Computed values

formula & symmetry & functional & remark & mixing energy relative to In₂Ga₂SSe₃ and In₂Al₂SSe₃ in the P3m1 structure [meV/atom] \\
\hline
In₄AlGa₃S₂Se₆ & P3m1 & revPBE+D3(BJ) & doubtful: it includes the strain energy of another functional's geometry & -4.391 \\